First-principles data

Task: estimate the r2SCAN+rVV10//rev-vdW-DF2 result for the surface reaction CH$_2$C(O)CHC(C)O* + O* ⟶ CHC(O)CHC(C)O* + OH* on the Rh(211) slab (remark: the same calculation in rev-vdW-DF2 missed its lab check; the slab's lower magnetic state isn't used).
Answer: activation barrier from the separately adsorbed reactants 1.77 eV

Task: estimate the r2SCAN+rVV10//rev-vdW-DF2 result for the reaction of adsorbed NH$_3$ with adsorbed Br to give adsorbed NH$_2$ and adsorbed HBr on Mo(110) pre-covered with 3.6 Br atoms per nm² (A = 1.12 nm²) (remark: the same calculation in rev-vdW-DF2 missed its lab check on clean surfaces' barriers).
Answer: activation barrier from the separately adsorbed reactants 1.92 eV and reverse activation barrier from the separately adsorbed products 0.24 eV

Q: What does rev-vdW-DF2 give for the reaction cyclo[C(CHCH2)CHCHCHCHCH]* + O* → cyclo[C(CHCH)CHCHCHCHCH]* + OH* on Ru(10-11) (remark: this method missed its lab check)?
A: The activation barrier from the separately adsorbed reactants is 1.41 eV.

Task: estimate the r2SCAN+rVV10//rev-vdW-DF2 result for H$_2$O* + Cl* → HCl* + OH* on the Si-terminated (10$\bar{1}$1) surface of hexagonal MoSi$_2$ (remark: the same calculation in rev-vdW-DF2 missed its lab check).
Answer: activation barrier from the separately adsorbed reactants 0.53 eV

Task: estimate the optB88-vdW//rev-vdW-DF2 result for the reaction H$_2$* + Cl* → HCl* + H* on Co/Si-terminated CoSi$_2$(110) (remark: the same calculation in rev-vdW-DF2 missed its lab check).
Answer: activation barrier from the separately adsorbed reactants 1.17 eV

Task: estimate the optB88-vdW//rev-vdW-DF2 result for the RuF5* + AlH2* → RuF4* + AlH2F* step on the (100) surface of RuAl with Al termination (remark: the same calculation in rev-vdW-DF2 missed its lab check).
Answer: activation barrier from the separately adsorbed reactants 0.88 eV

Task: estimate the RPBE//rev-vdW-DF2 result for the reaction ZrCl4* + SiH3* → ZrCl3* + SiH3Cl* on Si-terminated ZrSi2(021) (axes c < a < b) (remark: the saddle has no imaginary mode on a rigid slab).
Answer: activation barrier from the separately adsorbed reactants 1.01 eV

Task: estimate the RPBE//rev-vdW-DF2 result for the surface reaction NH$_3$* + F* ⟶ NH$_2$* + HF* on the Al/Co-terminated CoAl(110) slab (remark: a lower minimum lies just before the saddle).
Answer: activation barrier from the separately adsorbed reactants 1.10 eV